{"compound": "CaScNi2As2", "space_group": "P-3m1", "method": "MS1", "remark": "doubtful: it includes the strain energy of another functional's geometry", "formation energy per atom [eV per atom]": -0.90}
{"compound": "Ni4MnCu3", "space_group": "Fmm2", "method": "DFT (PBEsol)", "formation energy per atom [eV per atom]": 0.02}
{"compound": "Al3As2Sb", "space_group": "Imm2", "method": "DFT (PBEsol)", "formation energy per atom [eV per atom]": -0.31}
{"compound": "MgNbOsGa", "space_group": "F-43m", "method": "DFT (PBEsol)", "formation energy per atom [eV per atom]": -0.20}
{"compound": "Ti2RuPtGa2", "space_group": "P-6m2", "method": "rVV10", "formation energy per atom [eV per atom]": -0.60}
{"compound": "IrCuAl2", "space_group": "P-6m2", "method": "r²SCAN+rVV10", "formation energy per atom [eV per atom]": -0.38}
{"compound": "K2PbSnAs2", "space_group": "P3m1", "method": "LAK", "formation energy per atom [eV per atom]": -0.45}
{"compound": "Rb2TiBr2Cl4", "space_group": "I4/mmm", "method": "PET-OMAD-S (machine-learned potential)", "formation energy per atom [eV per atom]": -1.79}
{"compound": "BaSiTe3", "space_group": "P-1", "method": "DFT (PBEsol)", "formation energy per atom [eV per atom]": -0.72}
{"compound": "BaSr", "space_group": "Cmmm", "method": "hybrid DFT (HSE06)", "formation energy per atom [eV per atom]": 0.01}
{"compound": "MoTa3Nb2C3", "space_group": "P3m1", "method": "PET-OMat-S (machine-learned potential)", "formation energy per atom [eV per atom]": -0.52}
{"compound": "TiNi2P2", "space_group": "I4/mmm", "method": "hybrid DFT (HSE06)", "remark": "doubtful: it includes the strain energy of another functional's geometry", "formation energy per atom [eV per atom]": -0.77}